Calculations on MoCl5 adsorbed on a full inhibitor layer of acetic acid (bound by AcOH + OH* → C2H3O2* + H2O; 5.7 per nm²), less one molecule per cell, on wurtzite CoO(0001) with 5.7 bridging OH per nm² (a model of native cobalt oxide) (supercell area 1.40 nm², p_gas = 10 Pa) with transition-state theory on optB88-vdW//r2SCAN+rVV10 (remark: not checked against measurements; it binds more strongly between the inhibitors; this method nearly closes the oxide's gap; with estimated vibrations) yield a log₁₀ of the equilibrium fractional surface coverage of the undissociated molecule at 400 °C, reactions excluded of -2.6.
With LAK on r2SCAN geometries, we obtain for a Zn atom (bonded to 4 O; 3.78 Å from the defect) at an O vacancy holding one H (charge +1; as H on metal; the missing O was bonded to 3 In and 1 Ga; nearest metals Ga at 1.8 Å, In at 2.4 Å, In at 2.5 Å, In at 2.5 Å and Ga at 3.6 Å) in a-InGaZnO (In:Ga:Zn = 2:1:2) (remark: such values missed their lab check; a learned potential made the glass) a ⁶⁷Zn NMR quadrupolar coupling parameter C_Q of 9.0 MHz.
With r2SCAN on r2SCAN+rVV10 geometries, we obtain for a C atom (bonded to 3 H and Pt; C-Pt 2.05 Å; one of 2 alike) of intact adsorbed Pt(MeCp)Me3 on clean (010)-oriented NiSi surface (Pnma convention, b shorter than a and c) (at a coverage of 0.89/nm²) (remark: the thin slab distorts; the surface is metastable, as it has a lower form; partly dissociated, with a bond stretched by over 18%; at best metastable, as a reacted form is lower) a net Bader charge of the carbon atom in the ground state of -0.12 e, a Q_Bader of C (final state, incl. core-hole charge) of -1.06 e, a number of electrons gained by the adsorbate on core-hole formation from Bader analysis, which overestimates the charge transfer of 0.73 and a max–min spread in initial-state C 1s chemical shifts among like atoms of 0.34 eV.
Calculations on the reaction N-AlMe2* + N → N-AlMe(CH2)* + NH (hydrogen abstraction by a radical; following N-H* + AlMe3 → N-AlMe2* + CH4; the grafted Al is bonded to one N and one NH2 of the surface) on (10-10) face of AlN with all outermost Al singly NH₂-terminated and all outermost N singly H-terminated (slab area 0.93 nm² per cell) with r2SCAN+rVV10 (remark: not checked against measurements) yield an overall reaction energy ΔE (isolated reactants → isolated products) of 0.64 eV, a ΔE (separated reactants → adsorbed products, before desorption) of 0.47 eV and a desorption energy of the gaseous byproduct of 0.17 eV.
Calculations on the HF-induced splitting of the Si–N bond in a water-solvated silicon nitride cluster (SiF₃-NH₂) (associative pathway, 3 additional explicit waters, etchant concentration 1 mol/L) with LC-ωPBE-D3(BJ)/SMD//B3LYP-D4 (remark: this method missed its lab check; the change with temperature is unreliable; ωB97M-V's Si-N barriers are far below those from measured etch rates) yield a log10 of the Eyring rate constant per bond (s⁻¹) at 80 °C and 1 M etchant of 1.5.
Calculations on an O vacancy near the interface of Si4O5N2 on Si(001) (2.7 Å into the amorphous Si4O5N2 from interface 2, at a site bonded to 2 Si) with HSE06 (remark: one site in one model) yield a net spin moment of the cell at charge +2 of 0.00 μ_B and a minimum Si–Si distance across the vacancy (q = +2) of 4.76 Å.
Calculations on Ru(acac)2(CO) adsorbed on Ru(0001) (acac: acetylacetonate) with r2SCAN+rVV10//rev-vdW-DF2 (remark: the same calculation in rev-vdW-DF2 missed its lab check) yield a ΔE_form (ref. Ru(s), CH₄(g), H₂O(g), H₂(g)) of 10.14 eV.
Calculations on an O atom (bonded to 2 In and 1 Ga; 3.88 Å from the defect) at interstitial H (charge -1; as a hydroxyl; nearest metals Ga at 2.3 Å, In at 2.5 Å, In at 2.8 Å, In at 3.1 Å and In at 3.4 Å) in amorphous In-Ga oxide (In:Ga = 1:1) with HSE06 on r2SCAN geometries (remark: such values missed their lab check; a learned potential made the glass; metals trap two of the electrons, and in HSE06 such forms are almost never as stable as charge +1; includes a lasting rearrangement of the glass) yield a ¹⁷O quadrupolar coupling constant C_Q of 4.82 MHz.
Calculations on single Ru atom on freestanding 1H-phase NbS₂ monolayer with two S vacancies on opposite faces at nearest sites (where the atom settles on the sheet) with rev-vdW-DF2 (remark: the same calculation in r2SCAN+rVV10 missed its lab check) yield a d_⊥ from the sheet mid-plane of 1.18 Å.
Calculations on gaseous Hf(NEt2)3 (name: tris(diethylamido)hafnium) with r2SCAN-D4//ωB97X-D3(BJ) (remark: not checked against measurements) yield a vertical ionization energy of 5.19 eV and an AIE (cation rearranges) of 4.62 eV.
Calculations on the electron-induced heterolytic cleavage SnOF → SnO⁺ + F⁻ in the gas phase with PBE0-D3(BJ)//ωB97X-D3(BJ) (remark: not checked against measurements) yield a minimum energy thermochemically required for the reaction at 0 K of 9.28 eV.
Calculations on cation-codoped polar orthorhombic ZrO₂ containing La (6.25% of cation sites) and Ta (6.25% of cation sites) (fully relaxed, one Zr₂₈La₂Ta₂O₆₄ SQS, lowest unconstrained polarization switching pathway found for 32 f.u.) with r2SCAN+rVV10 yield a transition-state cell volume normalized per cation site of 34.61 Å^3 and a calculated bandgap energy (at the transition state) of 4.3 eV.
With ωB97X-D3(BJ), we obtain for gaseous SiH2(nBu) (name: butyldihydridosilicon) a ZPE of 3.770 eV.
Calculations on the asymmetric (-1 0 -2)/(-3 0 -1) grain boundary of C54 TiSi₂ with 38° misorientation (with a the shortest axis and c the longest) with PBEsol (remark: not checked against measurements) yield a GBE of 1.36 J/m².
Calculations on an In atom (neighbours O at 2.12, 2.14, 2.17, 2.24 and 2.45 Å; nearest metal Ga at 3.09 Å; 2.21 Å from the defect) with the most spin in its sphere at an O vacancy (charge +1; the missing O was bonded to 2 In and 2 Ga; nearest metals Ga at 2.1 Å, In at 2.2 Å, In at 2.2 Å, Ga at 2.6 Å and Ga at 3.1 Å) in a-InGaO (In:Ga = 1:5) with HSE06 on r2SCAN geometries (remark: not checked against measurements; a learned potential made the glass; this method's Ga and In couplings were 30 to 70% too small in two measured radicals; the isotropic part lacks core polarization; this form is never the stable one in HSE06) yield a Fermi contact term for ¹¹⁵In of 2086 MHz, a smallest-magnitude eigenvalue of the In-115 hyperfine matrix of 2043 MHz, a principal ¹¹⁵In hyperfine coupling constant of intermediate magnitude of 2045 MHz and a principal value of A(¹¹⁵In) with the largest magnitude of 2170 MHz.
Calculations on the etch step *AlF + *F → AlF2(g) (the Al is an adatom, and takes F from the terrace) on Al(111) + 0.9 F nm⁻² (terrace) (1.10 nm^2 surface supercell) with r2SCAN+rVV10 (remark: not checked against measurements; the initial surface has a lower form; the open-shell product is less sure) yield a reaction energy to the separated products of 1.56 eV.
Calculations on OH⁻ formation from gaseous Hf(OH)₂ by electron-induced ion-pair dissociation, leaving Hf(OH)⁺ with CCSD(T)//ωB97X-D3(BJ) (remark: not checked against measurements) yield a minimum energy thermochemically required for the reaction at 0 K of 10.39 eV.
Calculations on the reaction H* + H* → H2(g) (recombinative desorption) at neighbouring atoms of two dimers in one row (Si-H and Si-H) on Si(001)-2×1 surface with a single subsurface Ga atom beneath the reactive site, otherwise clean (periodic surface cell, 2.36 nm²) with RPBE//r2SCAN+rVV10 (remark: r2SCAN+rVV10 missed its lab check on barriers; a bare dimer is flat rather than buckled in some state) yield an energy barrier of 1.96 eV and a ΔE‡_rev (adsorbed products) of 0.10 eV.
With RPBE on r2SCAN geometries, we obtain for Ta replacing Pt at the coherent twin interface with (111) twin plane in Pt (Fm-3m) (remark: not checked against measurements; the reference site may not be converged) a segregation energy at the site closest to the fault plane (negative = bound) of -0.038 eV and an E_seg at the most stable site near the fault, negative for binding of -0.046 eV.
Calculations on the gas-phase electron-impact dissociative ionization TaCl(OH) + e⁻ → OH⁺ + TaCl + 2e⁻ with B2GP-PLYP-D3(BJ)//ωB97X-D3(BJ) (remark: not checked against measurements; includes a large, rough spin-orbit shift; a ground state's spin is unsure; spin-contaminated) yield a minimum energy thermochemically required for the reaction at 0 K of 18.61 eV.
With r2SCAN, we obtain for the C_Si-V_O complex in quartz (O₂Si) (P3₂21) (q = +2) (remark: such values missed their lab check; an unsure alignment) an initial-state Si 2p BE shift vs. pristine bulk (one atom, 3.7 Å from defect center) of 2.15 eV, an initial-state Si 2p BE shift vs. pristine bulk (one atom, 3.9 Å from defect center) of 1.49 eV, an initial-state Si 2p BE shift vs. pristine bulk (one atom, 4.1 Å from defect center) of 2.02 eV, an initial-state O 1s BE shift vs. pristine bulk (one atom, 4.2 Å from defect center) of 3.89 eV, an initial-state O 1s BE shift vs. pristine bulk (one atom, 4.7 Å from defect center) of 1.62 eV and an initial-state Si 2p BE shift vs. pristine bulk (one atom, 5.0 Å from defect center) of 1.97 eV.
With r2SCAN on HSE06 geometries, we obtain for V_C in diamond (C) (charge -2, spin 1, about C3v symmetry, nucleus: C with 4 C at 1.54 to 1.55 Å, 2.45 Å from the atom with the most spin, mean of 6 alike) a spin-up minus spin-down electron count in the atom's Voronoi cell of 0.030 electrons.
Calculations on gaseous Co(allyl) (name: (allyl)cobalt) with ωB97M-V//ωB97X-D3(BJ) yield a ground-state multiplicity of 3.
Calculations on the reaction SiH2(g) → SiH2* (addition to dangling bonds; the Si atom bridges the two sites) at two neighbouring atoms of a step's edge (bare Si and bare Si) on stepped 4H-SiC(000-1) surface with bilayer steps, H-terminated except at the reaction site (periodic surface cell, 2.62 nm²) with HSE06-D3(BJ)//r2SCAN+rVV10 (remark: not checked against measurements; a structure isn't fully relaxed; its electronic state is in doubt; one of the step's bonds has already formed) yield an adsorption energy before reaction, E(adsorbed) − E(separated) of -2.93 eV.